Simulation summary

With DFT (PBEsol), we obtain for Zn5CdSeTe5 (P3m1) ((11-20)-plane biaxial strain: +0.8%) an out-of-plane strain normal to (11-20) of -0.641 %. With DFT (PBE), we obtain for AlCuSSe (R3m) ((11-20)-plane biaxial strain: -1.5%) an out-of-plane strain normal to (11-20) of 0.879 %. With DFT (PBE), we obtain for NiPt (P3m1) (+0.8% biaxial strain in the (11-20) plane) an out-of-plane strain normal to (11-20) of -0.613 %. Calculations on ZrRuSi (P-62m) (+2% biaxial strain in the (11-20) plane) with r2SCAN meta-GGA yield an out-of-plane strain normal to (11-20) of -1.493 %. With DFT (PBE), we obtain for GaInN2 (P3m1) ((11-20)-plane biaxial strain: -1.5%) an out-of-plane strain normal to (11-20) of 1.207 %. Calculations on VMoTa3C5 (R3m) ((11-20)-plane biaxial strain: +0.5%) with DFT (PBE) yield an out-of-plane strain normal to (11-20) of -0.310 %. Calculations on wurtzite CdO (P63mc) ((11-20)-plane biaxial strain: +1%) with DFT (PBEsol) yield an out-of-plane strain normal to (11-20) of -1.428 %. Calculations on AlB3N4 (P3m1) (+1% biaxial strain in the (11-20) plane) with DFT (PBE) yield an out-of-plane strain normal to (11-20) of -0.348 %. Calculations on MoHfN2 (P-3m1) ((11-20)-plane biaxial strain: +0.8%) with r2SCAN meta-GGA yield an out-of-plane strain normal to (11-20) of -0.574 %. With r2SCAN meta-GGA, we obtain for corundum-type Ta2Mg4O9 ((11-20)-plane biaxial strain: +1.5%) an out-of-plane strain normal to (11-20) of -1.045 %. Calculations on NiLiO6Cl (P312) ((11-20)-plane biaxial strain: -1%) with DFT (PBE) yield an out-of-plane strain normal to (11-20) of 0.376 %. With r2SCAN meta-GGA, we obtain for Co7Mo3Ti3 (R3m) ((11-20)-plane biaxial strain: +0.75%) an out-of-plane strain normal to (11-20) of -0.535 %.